According to r²SCAN on HSE06 geometries, Al on Zr's site next to Si on Zr's site in monoclinic ZrO2 (space group P21/c) (charge 0, spin 1/2, about C1 symmetry, nucleus: Zr with 7 O at 2.07 to 2.22 Å, 2.22 Å from the atom with the most spin) (remark: a lower, rearranged state exists) has a quadrupole coupling eQVzz/h of ⁹¹Zr of -46.5 MHz and a net spin on the atom (in its Voronoi cell) of -0.011 electrons.
At the HSE06 on r²SCAN geometries level, an O atom (bonded to 2 Ga and 1 Zn; 3.84 Å from the defect) at interstitial H (charge +1; as a hydroxyl; nearest metals Ga at 2.4 Å, Ga at 2.4 Å, Ga at 2.8 Å, Zn at 2.9 Å and Ga at 3.0 Å) in non-crystalline Ga-Zn oxide of metal composition Ga:Zn = 5:1 (remark: such values missed their lab check; a learned potential made the glass) shows a quadrupole coupling C_Q of ¹⁷O of 5.52 MHz.
At the rev-vdW-DF2 level, the band of the Ru-O stretch of O bonded to Ru (one mode per cell) at the reacting site after the step RuO4 → RuO3* + O* on bare (111)-oriented Ir (1.0 nm² cell) (remark: such values missed their lab check in r2SCAN+rVV10; the product may have lower forms) shows a harmonic wavenumber of 935 cm-1.
At the PBEsol on rescaled r²SCAN geometries level, interstitial O in molybdenum hemicarbide (space group Pbcn) (another low site, O next to 4 Mo and 3 C, 1.54 Å from the nearest ideal Mo site) (remark: not checked against measurements; the lowest interstitial has a host atom off its site, which may take a high barrier to reach) shows a relative energy (above r2SCAN's most stable site, which has O next to 4 Mo, host C displaced off the lattice sites; without zero-point energy) of 0.12 eV.
At the HSE06 (partly with r²SCAN force constants) + T-matrix and Boltzmann transport level, interstitial F in zincblende aluminum monophosphide (charge -1, no free-carrier scattering, 1e20 defects/cm³) (remark: the same calculation in r2SCAN missed its lab check on dopants that give free carriers; the defect's scattering is probably a little low; rough, as an atom is too loosely held to be harmonic) shows a lattice thermal conductivity at 200 K of 58.6 W/(m K), a lattice thermal conductivity at 400 K of 34.9 W/(m K) and a lattice thermal conductivity at 600 K of 25.6 W/(m K).
At the ωB97M-V/SMD//B3LYP-D4 level, the second intermediate in the aqueous oxidation of the Si-Si bond of Si(OH)2-Si on an edge of a ten-atom cage cut from silicon and capped with H, as on a (100) face (a cluster model of silicon) by H2O2 with HCl (3 further explicit waters, etchant at 1 mol/L, its parts already together, multistep oxidation; at this point: adduct) shows a Si-Si Wiberg bond order (bond to the leaving group) of 0.90, an intrinsic atomic orbital charge on the central Si of 1.06 e and an intrinsic atomic orbital charge on the leaving Si of 0.00 e.
At the r2SCAN meta-GGA level, a Mo atom (bonded to 1 C at 2.20 Å, 1 Si at 2.58 Å and 8 Mo at 2.58 to 3.19 Å; bonded to the added C; in the electrode's outer plane) at C on O's site (1.4 Å outside the electrode's outer plane) in a stack of Mo(110)/a-SiO₂/Mo(110) stack with 1.8 extra O atoms per nm² (remark: one small model of the interface; the stack has a lower, rebuilt form) shows a Bader charge of Mo (ground state) of 0.34 e.
According to r²SCAN with semicore states, a Zn atom (bonded to 4 O at 1.92 to 2.08 Å) in a-In–Ga–Zn–O with cation ratio In:Ga:Zn = 1:1:4 (defect-free, quenched sample 6) (remark: such values missed their lab check; a learned potential made the glass) has a quadrupole coupling C_Q of ⁶⁷Zn of 21.0 MHz.
At the CCSD(T)//ωB97X-D3(BJ) level, the gas-phase dissociative ionization e⁻ + Pt(CO)2(NCMe) → Pt(CO)2⁺ + MeCN + 2 e⁻ (NCMe: acetonitrile) (remark: not checked against measurements) shows a thermochemical threshold energy at 0 K of 9.41 eV.
At the r2SCAN meta-GGA level, Si at the coincidence boundary between Rh (111) and Ti (0001) (one solute atom per 1.00 nm², matched at 16:13 surface cells, rotated by 13.9°, Ti strained by 1.6% and 1.6%) (remark: not checked against measurements; an idealized interface, with no sites tried inside the Ti; a lower structure may exist; the conductor would break within itself first) shows a free-surface segregation energy from a substitutional site in bulk Rh (negative if bound) (solute on the Rh fracture surface) of -0.60 eV.
At the PBE0-D4//rev-vdW-DF2 level, solid Cu(C10H12NO)2 (C10H12NO has SMILES CC(C)N=c1cccccc1[O-]) (molecular crystal, space group P41212, 4 formula units per primitive cell) (remark: the same calculation in rev-vdW-DF2 missed its lab check on differences between like compounds; melting and decomposition are ignored; this method overstates metal-organics' vapor pressures, on average over tenfold) shows a log10 of the vapor pressure in Pa (25 °C) of -6.0, a log10 of the vapor pressure in Pa (150 °C) of 1.1, a log10 of the vapor pressure in Pa (200 °C) of 2.9, a log10 of the vapor pressure in Pa (250 °C) of 4.3 and a sublimation temperature at a vapor pressure of 1 Torr of 451 K.
At the GGA-PBEsol level, a single Al adatom on graphene under 1.5% of biaxial tension (remark: the same calculation in r2SCAN+rVV10 missed its lab check on metal adatoms) shows an adsorption energy from the free atom (negative if bound) of -1.390 eV.
According to HSE06 on r²SCAN geometries, an O atom (neighbours Ga at 1.84 Å (which has 4 O), Ga at 1.85 Å (4 O), Ga at 2.10 Å (4 O); 2.41 Å from the defect) at interstitial H (charge -1; as H on metal; nearest metals Ga at 1.6 Å, Zn at 1.8 Å, Ga at 2.9 Å, Ga at 3.2 Å and Zn at 3.2 Å) in non-crystalline Ga-Zn oxide of metal composition Ga:Zn = 2:1 (remark: such values missed their lab check; a learned potential made the glass; usually not the lowest form at this charge) has a quadrupole coupling C_Q of ¹⁷O of 6.46 MHz and a field-gradient asymmetry η of 0.66.
According to HSE06 hybrid DFT, a complex of an Al dopant on a Si site and an Al dopant on a Si site in quartz (silicon(IV) oxide) (space group P3₂21) (in its lowest form at each charge) (remark: not checked against measurements) has a transition level above valence band (+1/0) of 0.20 eV, a pressure coefficient of the transition level's height above the valence band (+1/0) of 29 meV/GPa and a pressure coefficient of the transition level's depth below the conduction band (+1/0) of 76 meV/GPa.
At the r2SCAN meta-GGA level, an additional vanadium atom in the amorphous Ni₅₀Ta₅₀ matrix (relaxed from the largest voids, mean over sites) (remark: not checked against measurements; a learned potential made the glass) shows a solution energy (against bulk V) of 0.65 eV and a solution energy at the easiest hop's saddle (against bulk V) of 1.90 eV.
At the HSE06 on r²SCAN geometries level, an O atom (bonded to 2 In and 2 Zn; 3.72 Å from the defect) at an O vacancy with one H 2.0 Å away (charge -1; as H on metal; the missing O was bonded to 3 In and 1 Zn; the metals nearest to the vacant site are Zn at 1.5 Å, In at 2.0 Å, In at 2.3 Å, In at 2.8 Å and In at 3.0 Å) in non-crystalline In-Zn oxide of metal composition In:Zn = 1:1 (remark: such values missed their lab check; a learned potential made the glass; it may ionize in a larger cell; metals trap two of the electrons, and in HSE06 such forms are almost never as stable as charge +1; the sign means little, as η is near 1) shows a quadrupole coupling C_Q of ¹⁷O of -1.76 MHz.
At the r²SCAN on r²SCAN+rVV10 geometries level, a C atom (in CH3; bonded to 3 H, and to Ge of the surface; one of 2 alike) of the adsorbed product of the step InMe2* → InMe* + Me* (earlier: InMe3 dissociates at its bond to Me) on bare Ge(100), with buckled dimers (p(2×2)) (coverage 0.78 per nm²) (remark: the product may have lower forms) shows a Bader charge of C (ground state) of -0.27 e, a Bader charge of C (with the core hole, counting its charge) of -1.20 e, an adsorbate's gain of Bader electrons with the core hole (which overstates the charge transfer) of 0.40 and a range of the initial-state C 1s shifts over the like atoms (highest less lowest) of 0.14 eV.
At the level of a collision-limit estimate on CCSD(T)//PBE0-D3(BJ), the gas-phase reaction MoCl4(NMe2) → MoCl4 + NMe2 (remark: not checked against measurements) shows a log10 of an upper bound on the high-pressure rate constant in s⁻¹ (200 °C) of -2.3 and a log10 of an upper bound on the high-pressure rate constant in s⁻¹ (300 °C) of 1.3.
According to harmonic transition-state theory on r²SCAN+rVV10//rev-vdW-DF2, the Al–EtCp bond-breaking step Al(CH₃CH(CH₂)CH₃)2(EtCp)* → Al(CH₃CH(CH₂)CH₃)2* + EtCp* on Al/Ir-terminated IrAl(110) (remark: the same calculation in rev-vdW-DF2 missed its lab check on barriers; an adsorbate's ring lies on the surface, and has nearly left its metal; no saddle was found on the path) has a log10 of the forward rate constant in s⁻¹ (200 °C) of 6.1, a log10 of the forward rate constant in s⁻¹ (300 °C) of 7.7 and a log10 of the forward rate constant in s⁻¹ (400 °C) of 8.8.
At the LAK on r²SCAN geometries level, an O atom (bonded to 1 In, 1 Ga and 1 Zn; 2.86 Å from the defect) at an O vacancy holding one H (charge +1; as H on metal; the missing O was bonded to 1 In, 1 Ga and 2 Zn; nearest metals Zn at 1.9 Å, Zn at 2.0 Å, Ga at 2.1 Å, In at 2.4 Å and In at 3.3 Å) in a-In–Ga–Zn–O with cation ratio In:Ga:Zn = 2:3:1 (remark: such values missed their lab check; a learned potential made the glass) shows a quadrupole coupling C_Q of ¹⁷O of 4.16 MHz.
At the rev-vdW-DF2//r²SCAN+rVV10 level, the reaction O-H* + HfCl4 → O-HfCl3* + HCl (first ligand exchange) on (1̄11) surface of monoclinic HfO₂, hydroxylated with 2.3 terminal and 2.3 bridging OH plus 2.3 H₂O per nm² (1.31 nm² cell) (remark: not checked against measurements; other bonds change too) shows a reaction energy (from the separated reactants to the separated products) of -0.96 eV.
According to HISS, an O vacancy with added NH near the interface of amorphous HfO₂ on amorphous InGaZn₄O₇ (0.2 Å into the amorphous HfO2 from interface 1) (remark: one site in one model; the defect moves or rebonds away from this site; a lower structure may be missing; the passivant doesn't stay bonded at the defect; a nearby site is lower; a lower state of another sort isn't counted; includes a wider rearrangement of the stack; an unsure charge correction; not checked against measurements) has a passivation reaction energy (negative if exothermic) exchanging atoms with N2 molecules and H2 molecules (Fermi level at mid-gap of amorphous InGaZn4O7) of 1.09 eV and a passivation reaction energy (negative if exothermic) from NH3, releasing H2 (Fermi level at mid-gap of amorphous InGaZn4O7) of 2.32 eV.
According to LAK on r²SCAN geometries, an O atom (neighbours Ga at 1.96 Å (which has 4 O), Ga at 1.96 Å (4 O), In at 2.19 Å (5 O), Zn at 2.21 Å (5 O); 3.25 Å from the defect) at interstitial H (charge -1; as H on metal; nearest metals In at 1.8 Å, In at 3.0 Å, Ga at 3.1 Å, Ga at 3.2 Å and Ga at 3.2 Å) in a-In–Ga–Zn–O with cation ratio In:Ga:Zn = 1:4:1 (remark: such values missed their lab check; a learned potential made the glass; usually not the lowest form at this charge; includes a lasting rearrangement of the glass) has a quadrupole coupling C_Q of ¹⁷O of -3.08 MHz and a field-gradient asymmetry η of 0.70.
At the ωB97M-V//ωB97X-D3(BJ) level, the gas-phase oxidative addition Rh(EtCp) + PH3 → RhH(EtCp)(PH2) (remark: this method missed its lab check on activation energies) shows a transition-state enthalpy at 298 K (relative to the separated reactants, triplet path, step 2 of 2) of -101.2 kJ/mol.